Calculated properties

1. MgLa3O (Pmmm): SevenNet-0 (machine-learned potential) V/N 27.3 Å³ per atom
2. GdCoPbSi2 (Aem2), at 10 GPa: DFT-HSE06 V/N 17.2 Å³ per atom
3. BaBF5 (Pmn2_1), biaxial ε_∥ = +1%, (001) plane: PET-OMat-S+D3(BJ) (machine-learned potential) V/N 14.2 Å³ per atom
4. ordered Sr2Ir2GaSi0.5Ge0.5 (I4mm): DFT-HSE06 V/N 23.4 Å³ per atom
5. La2AgPb (Fm-3m): r2SCAN+rVV10 V/N 29.8 Å³ per atom
6. PuAl3 (Pm-3m): PET-OMat-S (machine-learned potential) V/N 19.3 Å³ per atom
7. Y8Au (P-62m): DFT-PBEsol V/N 29.0 Å³ per atom
8. InTaNi2 (P4/mmm): DFT-PBEsol V/N 14.8 Å³ per atom